Calculated properties

When CsRbIn2Br4 in C2 is calculated with DFT-r2SCAN, the formation energy is -1.46 eV/atom.
In experiments on InP (F-43m), the formation enthalpy is -88.7 kJ/mol (298 K). We ran PET-MAD-S 1.6 (machine-learned potential) on indium monophosphide in P4_2/mnm, #136 and found that its formation energy is -0.29 eV/atom.
Experimentally, LaS2 (phase not stated) has a formation enthalpy of -148.3 kcal/mol (298 K). When lanthanum disulphide in Immm, #71 is calculated with DFT-PBEsol, the formation energy is -1.87 eV/atom.
When PtAu5Ag4 in P4/mmm, #123 is calculated with N12 (remark: doubtful: it includes the strain energy of another functional's geometry), the formation energy is -0.04 eV/atom.
We ran DFT (LDA) on Ca4Ir4Ga2SiGe in I4mm (remark: doubtful: it includes the strain energy of another functional's geometry) and found that its formation energy is -0.68 eV/atom.
We ran DFT-HSE06 on hedyphane (Ca2Pb3As3O12Cl) and found that its formation energy is -1.78 eV/atom.
When AgHg2InSe4 in Ama2, #40 is calculated with DFT-r2SCAN, the formation energy is -0.38 eV/atom.
When Sc3Ga4AlAs8 in Pm, #6 is calculated with PET-OMat-S (machine-learned potential), the formation energy is -0.49 eV/atom.
When La3Pt2Si4 in C2/m is calculated with DFT (LDA) (remark: doubtful: it includes the strain energy of another functional's geometry), the formation energy is -1.04 eV/atom.
When HfPdCuSi2 in I-4m2, #119 is calculated with r2SCAN+D3(BJ)-ATM+SOC (remark: doubtful: it includes the strain energy of another functional's geometry), the formation energy is -0.61 eV/atom.
When Cs2SrSn2S4 in C2/m, #12 is calculated with BLYP (remark: doubtful: it includes the strain energy of another functional's geometry), the formation energy is -1.13 eV/atom.
We ran MS-PBEl on Hf8Al in I4/mmm, #139 (remark: doubtful: it includes the strain energy of another functional's geometry) and found that its formation energy is -0.07 eV/atom.
We ran PET-OMat-S (machine-learned potential) on tungsten diboride in R-3m, #166 and found that its formation energy is -0.32 eV/atom.
We ran SevenNet-l3i5 (machine-learned potential) on Sc3RhAl3Si2 in P-62m, #189 and found that its formation energy is -0.85 eV/atom.
When MgAgBi in P4/nmm, #129 is calculated with PET-OMat-S (machine-learned potential), the formation energy is -0.11 eV/atom.
We ran r2SCAN+D3(BJ) on Hf2Zr3Se10 in C2/m, #12 and found that its formation energy is -1.57 eV/atom.
When RbKAu2S2 in Amm2, #38 is calculated with DFT-PBEsol, the formation energy is -0.73 eV/atom.
We ran PET-MAD-S 1.6 (machine-learned potential) on KAg3Cl5F in Amm2, #38 and found that its formation energy is -1.02 eV/atom.
When ZrV2Ru3 in P4/mmm is calculated with rev-vdW-DF2 (remark: doubtful: it includes the strain energy of another functional's geometry), the formation energy is -0.32 eV/atom.
We ran DFT-HSE06 on Cu2CdGeSeTe3 in Cm, #8 and found that its formation energy is -0.34 eV/atom.
When Hf5ZrCu10 in I4mm, #107 is calculated with DFT-r2SCAN, the formation energy is -0.12 eV/atom.
When NbMoN2 in P6_3/mmc, #194 is calculated with DFT-r2SCAN, the formation energy is -0.93 eV/atom.
We ran SevenNet-l3i5 (machine-learned potential) on Y3Ge2 in P4/mbm, #127 and found that its formation energy is -0.85 eV/atom.
When MoWRu4Ni4 in Amm2 is calculated with MS2 (remark: doubtful: it includes the strain energy of another functional's geometry), the formation energy is 0.18 eV/atom.